Simulation summary

W2TiMoSe8 (Pmm2) was studied in HSE06, where its computed band gap equals 0.00 eV.
ordered In0.5Al0.5P0.5Sb0.5 (Pmc2_1, No. 26) was studied in LDA, where its computed band gap equals 0.30 eV.